Calculated properties

Task: estimate the MACE-MPA-0 (machine-learned potential) result for Li2OsFeN6 [R-3, No. 148].
Answer: lowest zone-centre optic mode frequency (negative when imaginary) -146.6 1/cm

Q: What does PET-MAD-S 1.6 (machine-learned potential) give for half-Heusler HfPtGe [F-43m]?
A: The lowest zone-centre optic mode frequency (negative when imaginary) is 166.6 1/cm.

Task: estimate the DFT (r2SCAN) result for Th2Sn [I4/mcm, No. 140].
Answer: lowest zone-centre optic mode frequency (negative when imaginary) 70.18 1/cm

Task: estimate the DFT-PBEsol result for Ga4NAs2Sb [Pmm2, No. 25].
Answer: lowest zone-centre optic mode frequency (negative when imaginary) 53.24 1/cm

Task: estimate the PET-OMAD-S (machine-learned potential) result for SnZrGe2 [P3m1, No. 156].
Answer: lowest zone-centre optic mode frequency (negative when imaginary) 111.9 1/cm

Q: What does PBE+D3 give for A-type Lu2O3 [P-3m1] (+1.5% biaxial strain in the (0001) plane)?
A: The lowest zone-centre optic mode frequency (negative when imaginary) is 100.2 1/cm.

Q: What does PET-MAD-S 1.6 (machine-learned potential) give for CaHgBi [F-43m, No. 216] (on the lattice of CaAuBi)?
A: The lowest zone-centre optic mode frequency (negative when imaginary) is 101.4 1/cm.

Q: What does PET-OMAD-S (machine-learned potential) give for B20 cobalt monosilicide [P213, No. 198] (-0.5% biaxial strain in the (001) plane)?
A: The lowest zone-centre optic mode frequency (negative when imaginary) is 188.6 1/cm.

Q: What does DFT (r2SCAN) give for Pb2ZrTiO6 [Pmm2] (started as Pmm2)?
A: The lowest zone-centre optic mode frequency (negative when imaginary) is 30.29 1/cm.

Task: estimate the DFT-PBE result for LiInTe2 [P3m1] (+2.25% biaxial strain in the (0001) plane).
Answer: lowest zone-centre optic mode frequency (negative when imaginary) 32.68 1/cm

Task: estimate the DFT-PBE result for AlBN2 [P-4m2, No. 115] (+1% biaxial strain in the (100) plane).
Answer: lowest zone-centre optic mode frequency (negative when imaginary) 422.1 1/cm, mean electronic dielectric constant ε_∞ 4.862 and long-wavelength refractive index n_∞ averaged over polarisation directions 2.205

Task: estimate the PET-OMAD-S (machine-learned potential) result for Au2In3Sb [R3m, No. 160].
Answer: lowest zone-centre optic mode frequency (negative when imaginary) 22.45 1/cm

Task: estimate the MACE-MPA-0 (machine-learned potential) result for RuCoNiGe6 [P3m1, No. 156].
Answer: lowest zone-centre optic mode frequency (negative when imaginary) 53.44 1/cm

Task: estimate the DFT-PBE result for zinc metastannate (ZnSnO3) [P2/c, No. 13] (-1% biaxial strain in the (001) plane).
Answer: lowest zone-centre optic mode frequency (negative when imaginary) 47.55 1/cm

Task: estimate the DFT-PBEsol result for Sn2CGe [P-4m2, No. 115].
Answer: lowest zone-centre optic mode frequency (negative when imaginary) 69.20 1/cm

Task: estimate the DFT-PBE result for Rb2GeF6 [P-3m1].
Answer: lowest zone-centre optic mode frequency (negative when imaginary) 54.24 1/cm, mean electronic dielectric constant ε_∞ 2.070, long-wavelength refractive index n_∞ averaged over polarisation directions 1.439 and birefringence Δn (n_e − n_o) -0.018
In the lab, Rb2GeF6 (phase not stated) shows a refractive index of 1.3961 (at 589 nm, middle principal value).

Task: estimate the PET-OMAD-S (machine-learned potential) result for fluorite-type PtAl2 [Fm-3m] (+2% biaxial strain in the (001) plane, other dimensions held).
Answer: lowest zone-centre optic mode frequency (negative when imaginary) 217.3 1/cm

Q: What does DFT (LDA) give for CSi3 [P-4m2, No. 115]?
A: The lowest zone-centre optic mode frequency (negative when imaginary) is 181.7 1/cm.

Q: What does r2SCAN+rVV10 give for 1T-HfSe2 [P-3m1] (+1.5% shear strain between [11-20] and [0001])?
A: The lowest zone-centre optic mode frequency (negative when imaginary) is 105.0 1/cm.

Q: What does PET-OMat-S (machine-learned potential) give for a sheet of Ga2SeS (+1% biaxial strain in its plane)?
A: The lowest zone-centre optic mode frequency (negative when imaginary) is 58.62 1/cm.

Task: estimate the DFT-PBEsol result for Mg2PCl [P-6m2, No. 187].
Answer: lowest zone-centre optic mode frequency (negative when imaginary) 97.41 1/cm

Task: estimate the DFT-PBEsol result for ZrNbCN [P4/mmm].
Answer: lowest zone-centre optic mode frequency (negative when imaginary) 200.7 1/cm

Task: estimate the rigid-ion Morse (force field) result for Ba2ZrTiO6 [Fm-3m, No. 225] (+1% biaxial strain in the (001) plane).
Answer: lowest zone-centre optic mode frequency (negative when imaginary) 118.0 1/cm

Task: estimate the DFT-PBEsol result for niobium arsenide (NbAs) [I41md, No. 109] (+1.2% uniaxial strain along [001]) (remark: doubtful: the k-mesh, or the interpolation on it, may be too coarse).
Answer: lowest zone-centre optic mode frequency (negative when imaginary) 147.0 1/cm

Task: estimate the DFT-PBEsol result for PbCdSSe [R3m] (at 1 GPa).
Answer: lowest zone-centre optic mode frequency (negative when imaginary) 67.96 1/cm

Q: What does Tersoff (force field) give for ordered Ge0.25Si0.75 [R3m, No. 160] (+4.5% biaxial strain in the (0001) plane, other dimensions held)?
A: The lowest zone-centre optic mode frequency (negative when imaginary) is 137.4 1/cm.

Task: estimate the DFT-PBE result for PZO (PbZrO3) [P4mm, No. 99].
Answer: lowest zone-centre optic mode frequency (negative when imaginary) -51.31 1/cm

Task: estimate the DFT-PBE result for Eu3STe2 [P-3m1, No. 164].
Answer: lowest zone-centre optic mode frequency (negative when imaginary) 60.97 1/cm

Q: What does SevenNet-0 (machine-learned potential) give for PbTi2HfO6 [P4/mmm, No. 123]?
A: The lowest zone-centre optic mode frequency (negative when imaginary) is -206.2 1/cm.

Q: What does DFT-PBE give for KBiTe2 [R-3m, No. 166] (+1.6% biaxial strain in the (0001) plane)?
A: The lowest zone-centre optic mode frequency (negative when imaginary) is 57.16 1/cm.

Task: estimate the MACE-MPA-0 (machine-learned potential) result for TiTaNbAl9 [Fmm2, No. 42].
Answer: lowest zone-centre optic mode frequency (negative when imaginary) 102.5 1/cm

Q: What does DFT-PBEsol give for K2ClBr [R-3m]?
A: The lowest zone-centre optic mode frequency (negative when imaginary) is 86.55 1/cm and the mean electronic dielectric constant ε_∞ is 2.519.